DFT results

crystal, system, theory, remark, isotropic part of the ¹¹⁵In hyperfine interaction [MHz], b(¹¹⁵In) (A∥ = a + 2b) [MHz]
bixbyite indium oxide, "F interstitial neighboring a Mg atom occupying an In lattice site, charge -1, spin 1/2, on the In site with 6 O at a mean 2.18 Å, about C1 symmetry, nucleus: In with 5 O at 2.12 to 2.20 Å and 1 F at 2.13 Å, 3.11 Å from the atom with the most spin", HSE06, "a lower, rearranged state exists; the isotropic part lacks core polarization", -15.8, -0.23